First-principles data

[DD-PBE0 on HSE06 geometries] hexagonal GaN, gallium-site manganese paired with gallium-site aluminum, charge 0, spin 2, about Cs symmetry, nucleus: Ga with 4 N at 1.92 to 1.95 Å, 3.22 Å from the atom with the most spin, mean of 2 alike (remark: the isotropic part lacks core polarization): ⁶⁹Ga isotropic hyperfine coupling = 15.0 MHz, ⁶⁹Ga anisotropic hyperfine parameter b (A∥ = a + 2b) = 0.99 MHz
[PBEsol] α-cristobalite SiO2(101) with 4.9 single silanols per nm², band of the O-H stretch of hydrogen-bonded OH bonded to Si (mixed with the O-H stretch of hydrogen-bonded OH bonded to Ge; the lower in wavenumber of 2 such; one mode per cell) at the reacting site before the step Ge-O-H* + HfCl4 → Ge-O-HfCl3* + HCl (earlier: GeCl4 binds at O-H and loses Cl as HCl, then H2O replaces the grafted group's Cl with OH, releasing HCl (three times)), 1.6 nm² cell (remark: such values missed their lab check in r2SCAN+rVV10): vibrational frequency in the harmonic approximation = 3119 cm⁻¹
[HSE06 ΔSCF on r2SCAN+rVV10 geometries] bare InP(110) surface, C atom (bonded to 3 H and Si; one of 3 alike) of intact adsorbed SiMe3(NMe2), surface concentration Γ = 0.68 nm⁻² (remark: its lab check passed, but had no case like this): binding energy Eb of the carbon 1s level with respect to the vacuum level of the surface without adsorbates (calibrated to one measured line) = 289.49 eV
[ωB97M-V//r2SCAN+rVV10] H/InN(000-1), reaction Ga(C2H5)3(g) + H* → Ga(C2H5)2* + C2H6(g) (exchange with a surface group; the molecule's C atom bonds to the surface group's H atom, and the rest of the molecule stays on the surface) at a surface N atom, H coverage of 3/4 monolayer, surface supercell of 1.30 nm² (remark: not checked against measurements): adsorption energy of the reactant before it reacts (negative values mean binding) = -2.10 eV, E(separated products) − E(separated reactants) = -0.91 eV, energy of the adsorbed products relative to the separated reactants, before desorption = -1.25 eV, desorption energy of the volatile product = 0.34 eV
[rev-vdW-DF2] β-Si3N4(0001) with 6.0 NH2/nm² and 6.0 NH/nm², band of the symmetric C-H stretch of CH3 bonded to C (one mode per cell) at the reacting site after the step N-H* + Ru(EtCp)(dmpd) → N-Ru(EtCp)* + Hdmpd (dmpd = 2,4-dimethylpentadienyl), lateral cell size 1.5 nm² (remark: the product may have lower forms): mean bond length ⟨r⟩ of the stretching bonds = 1.102 Å
[RPBE//rev-vdW-DF2] Si3H8* → SiH3SiHSiH3* + H* on the Ni-terminated (100) surface of δ-Ni2Si (b < a < c setting) with 2.9 CH2CHCH2/nm² preadsorbed, simulation cell of 1.05 nm² in the surface plane (remark: the layer rearranges into a higher form than its reference, and a lower one may exist; an adsorbate has partly split; it may split as it lands): reaction barrier measured from the adsorbed reactant = 0.27 eV
[HSE06] Ga_Si near the Si3N4/GaN polar-face interfaces, Si3N4/GaN interface #1 (Ga-polar, (0001)), 1.7 Å on the amorphous Si3N4 side, bonded to 4 N (remark: one site in one model; the glass itself may hold the carrier; this method missed its lab check; includes rebonding): ET,vert(0→-1) − EV(GaN) = 1.93 eV, E_rel (q: 0 → -1, after the vertical transition) = 1.11 eV, mass-weighted displacement ΔQ between charge states 0 and -1 = 5.3 amu^½ Å
[HISS] a regular O atom near the interface of amorphous SiO2 on rutile SnO2(101), 0.8 Å into the amorphous SiO2 from interface 1, total charge +1, reaction: O-H → H on another O, sought towards the channel's middle (remark: one path at one site in one model; not checked against measurements): ΔE = E_final − E_initial = 0.75 eV
[HSE06 on r2SCAN geometries] amorphous ternary oxide containing indium and zinc in a mole ratio of 2 to 1, O atom (bonded to 3 In; to 4 In without the defect; 2.00 Å from the defect) at an O vacancy (charge +2; the missing O was bonded to 3 In; nearest metals In at 2.0 Å, In at 2.0 Å, In at 2.2 Å, In at 3.4 Å and In at 3.4 Å) (remark: such values missed their lab check; a learned potential made the glass): ¹⁷O NMR quadrupolar coupling parameter C_Q = 4.96 MHz
[G0W0@ωB97X-D3(BJ)//ωB97X-D3(BJ)] gaseous Hacac, name: acetylacetone (enol): EB of occupied level 1 (numbered from the HOMO, degenerate levels grouped) = 9.2 eV, EB of occupied level 2 (numbered from the HOMO, degenerate levels grouped) = 10.0 eV, EB of occupied level 3 (numbered from the HOMO, degenerate levels grouped) = 12.7 eV, EB of occupied level 4 (numbered from the HOMO, degenerate levels grouped) = 13.2 eV, EB of occupied level 5 (numbered from the HOMO, degenerate levels grouped) = 13.7 eV, EB of occupied level 6 (numbered from the HOMO, degenerate levels grouped) = 14.6 eV
[DD-PBE0 on HSE06 geometries] zincblende SiC, missing silicon atom paired with silicon-site phosphorus, 3C polytype, charge 0, spin 3/2, about Cs symmetry, nucleus: C with 3 Si at 1.83 to 1.84 Å, 3.38 Å from the atom with the most spin, mean of 2 alike: ¹³C Fermi contact term a = 40.9 MHz, dipolar part of the ¹³C hyperfine interaction, (A∥ − A_iso)/2 = 18.5 MHz, Voronoi atomic spin population ρ = 0.640 electrons
[r2SCAN with a full core hole] amorphous ternary oxide containing gallium and zinc in a mole ratio of 5 to 1, O atom (neighbours Ga at 1.85 Å (which has 4 O), Ga at 1.87 Å (4 O), Zn at 2.00 Å (4 O)), melt-quench model no. 7, without defects, 1 eV smearing, energy calibration from the experimental ZnO peak position (remark: such values missed their lab check; a learned potential made the glass): rising-edge energy at 0.25 Mb in the O K-edge absorption spectrum = 532.83 eV, centroid energy of the O K-edge absorption spectrum between 528 and 548 eV = 538.46 eV, location of the 1st of 2 maxima in the O K-edge absorption cross-section = 535.8 eV, O K-edge NEXAFS peak energy (2nd peak out of 2) = 539.1 eV
[r2SCAN+rVV10] hydroxylated (0001) slab of wurtzite ZnO (bridging OH: 5.6 nm⁻²), surface O atom (bonded to Zn, and to Si of the adsorbate; accepting an H bond from O; 0.7 Å above the adsorbate-free surface's top heavy atom) beside reacted SiHMe3 (split into C3H9Si (on O) and H (on Zn)), surface concentration Γ = 0.92 nm⁻² (remark: the slab has an unscreened polarization field; other products may be lower): O-Zn bond distance = 1.94 Å, interatomic distance of the O-Si bond (substrate to adsorbate) = 1.63 Å, H-to-acceptor distance in the hydrogen bond received from oxygen = 1.65 Å
[r²SCAN] hexagonal La2O3 (P-3m1), oxygen-site nitrogen paired with lanthanum-site hafnium, charge -2, 4-fold O site, C1 site symmetry slightly distorted from Cs: N-Hf bond distance at the defect site = 2.017 Å, total spin moment m_spin = 0 Bohr magnetons
[PBE0-D3(BJ) on r2SCAN+rVV10 geometries] Hf2Si2O5N2 in non-crystalline form, reaction Hf-N + H2 → Hf-H + H-N of one molecule with one Hf-N bond, single typical site, bond length 2.22 Å, target Hf coordination: 3 O and 4 N, leaving N coordination: 4 Hf, angles to the bond at N: 94°, 112°, 113° (remark: a learned potential made the glass): calculated gamma-point energy gap of the simulation cell before exposure to the molecule = 4.85 eV, calculated Γ-point band gap of the supercell in the pre-reaction complex = 4.85 eV
[PBE0-D3(BJ) on r2SCAN+rVV10 geometries] glassy phosphosilicate network of composition Si32P4O74 with 0.125 P atoms per Si, reaction P=O + HCl → P(Cl)-OH of one molecule with one P=O bond, selected typical bond: 1.45 Å, bonds from target P to O: 1.45, 1.57, 1.58 and 1.58 Å, coordination of the double-bond O: 1 P (remark: the glass is a bond-switching model): calculated gamma-point energy gap of the simulation cell before exposure to the molecule = 7.51 eV, calculated Γ-point band gap of the supercell in the pre-reaction complex = 7.54 eV, calculated Γ-point band gap of the cell at the transition state = 6.71 eV, calculated supercell band gap at Γ in the product state = 7.33 eV
[PBEsol] structurally amorphous Ti45B30N25, melt-quench model (remark: some light atoms bonded to each other; a learned potential made the glass): typical nearest-neighbour N–N separation = 2.67 Å, typical nearest-neighbour distance from N to B = 2.82 Å, typical nearest-neighbour distance from N to Ti = 1.98 Å, typical nearest-neighbour B–B separation = 1.71 Å, typical nearest-neighbour distance from B to Ti = 2.24 Å, typical nearest-neighbour Ti–Ti separation = 2.75 Å
[PBEsol + harmonic transition-state theory on rescaled r2SCAN geometries and vibrations] RuO2 (P42/mnm), B migration by the interstitial mechanism, in the fastest direction, along [001], under 1 bar each of B2H6 and H2, as if the solution stayed dilute and no compound formed (remark: not checked against measurements; run without spin, though r2SCAN would give the crystal moments; beyond the dilute limit, so only a formal value): common logarithm of the permeability coefficient in atoms per metre per second at 100 °C = 32.0, common logarithm of the permeability coefficient in atoms per metre per second at 400 °C = 30.0, common logarithm of the permeability coefficient in atoms per metre per second at 800 °C = 29.2
[transition-state theory with Eckart tunneling on ωB97M-V//ωB97X-D3(BJ)] gas-phase proton-transfer reaction Ir(OH)3F3 + H2O → Ir(OH)4F2 + HF (remark: this method missed its lab check on rates; strong spin-orbit coupling is left out): log10 rate constant (cm3 molecule-1 s-1, 100 °C, high-P limit) = -32.1, log10 rate constant (cm3 molecule-1 s-1, 200 °C, high-P limit) = -28.1, log10 rate constant (cm3 molecule-1 s-1, 300 °C, high-P limit) = -25.4, log10 rate constant (cm3 molecule-1 s-1, 400 °C, high-P limit) = -23.5
[r2SCAN ΔSCF on r2SCAN+rVV10 geometries] bare TiN(100) surface, Ti atom (bonded to 4 F, and to N of the surface) of intact adsorbed TiF4, surface concentration Γ = 0.86 nm⁻² (remark: not checked against measurements; less sure for a transition metal in a compound): shift in Ti 2p3/2 core ionisation energy (binding energy plus adsorbate-free surface work function) relative to titanium attached to 4 F in TiF4 gas = -9.23 eV, initial-state Ti 2p3/2 binding energy shift (vs. Ti bound to 4 F in gaseous TiF4, work function of the adsorbate-free surface added) = -3.42 eV, final-state (FS) term of the Ti 2p3/2 CLS (ref. Ti bound to 4 F in TiF4 gas, adsorbate-free surface WF added) = -5.81 eV
[HSE06] B on Si's site with added H near the interface of pseudomorphic Si0.75Ge0.25 on Si(001), 3.4 angstroms inside the silicon from interface 1 (remark: one site in one model; the passivant doesn't stay bonded at the defect; not checked against measurements): detachment energy of hydrogen as a free atom, with the charge state staying at -1 = 0.33 eV
[RPBE//rev-vdW-DF2] reaction SiH4* → SiH3* + H* on Si-terminated MnP-type RhSi(011) (axes b < a < c) precovered with 4.4 PF3 per nm², simulation cell of 1.58 nm² in the surface plane (remark: any barrier to entering the layer is left out; no saddle was found on the path): E_max of the proposed path vs. gas-phase reactant = 0.64 eV
[RPBE ΔSCF on r2SCAN+rVV10 geometries] bare cubic TaN(100), distorted, surface Ta atom (bonded to H and 5 N; 0.7 Å below the adsorbate-free surface's top heavy atom; one of 2 alike) beside intact adsorbed SiH2(NEt2)2, coverage 0.65 per nm² (remark: its lab check passed, but had no case like this; the thin slab distorts; the surface is metastable, as it has a lower form; the slab is probably too thin, so it may be 0.4 eV off): XPS chemical shift of Ta 4f7/2 from the substrate component = -0.32 eV
[harmonic transition-state theory on RPBE//rev-vdW-DF2] reaction SiH3N(CH3)2* → N(CH3)2* + SiH3* on Si-terminated tetragonal MoSi2(112) precovered with 3.6 (Cp) per nm², simulation cell of 1.65 nm² in the surface plane (remark: the layer rearranges into a higher form than its reference, and a lower one may exist; the search may have missed a lower arrangement of the layer; may be too fast, as any rise to the separated fragments isn't counted): log10 of the reactive sticking probability at 300 °C, assuming no blocking by the layer = -31.9